Calculations on a two-dimensional structure of alpha-SnO (#129) (1L) with optB88-vdW yield an energy of cleavage of 0.47 J m-2. Calculations on TiWC2 (#166) with DFT (PBE) (remark: doubtful: it includes the strain energy of another functional's geometry) yield a ΔH_f of -0.45 eV/atom.